## SnSeTe (#12), (100)-oriented surface, slab thickness = 11.6 Å
DFT (LDA) results
calculated band gap: 0.00 eV

## MoNi2Si3 (Pmc21), neutral Ni vacancy (next to 3 Mo, 2 Ni and 5 Si), 24-atom cell, from the pure elements
DFT-r2SCAN results
defect formation enthalpy ΔHf: 2.08 eV

## CsMg4As3 (P4/mmm)
DFT-r2SCAN results
cell volume per atom: 27.0 A^3/atom

## ordered Ba0.5Sr0.5O (#187), (11-20)-oriented surface, slab thickness = 7.3 Å
DFT-HSE06 results
ionization potential (IP): 2.69 eV

## Sc4Ir2Rh (#166), (0001)-oriented surface, slab thickness = 14.6 Å
DFT-r2SCAN results
surface energy γ: 1.16 J m-2

## ZrNiZn3 (#2)
DFT-HSE06 results
electronic DOS in a window of about ±0.4 eV centered on the Fermi energy: 0.436 states/eV per atom

## Zr2Pd2Ag2InAl (P-4m2)
DFT-r2SCAN results
a: 4.620 Å
cell length c: 6.688 Å

## AgGeAsO5 (#15), neutral interstitial hydrogen (H_i), 32-atom supercell, elemental reference states
DFT-r2SCAN results
defect formation enthalpy ΔHf: 0.97 eV

## SrAuIn (#62), (100)-oriented surface, slab thickness = 11.5 Å
r2SCAN+SOC results
remark: doubtful: it includes the strain energy of another functional's geometry
surface energy γ: 0.88 J m-2

## FeSi-type OsSi
DFT-r2SCAN results
remark: doubtful: two programs disagree under PBEsol
imaginary part of the refractive index at 589 nm: 1.557
RI at 193 nm: 3.413

## ordered Sc0.2Al0.8N (#119), neutral vacant scandium site (Va_Sc), 50-atom supercell, elemental reference states
DFT-PBEsol results
defect formation enthalpy ΔHf: 8.93 eV

## YScIn2N4 (I4/mmm), neutral F interstitial, 32-atom cell, from the pure elements
DFT-HSE06 results
remark: doubtful: it includes the strain energy of another functional's geometry
defect formation enthalpy ΔHf: 0.03 eV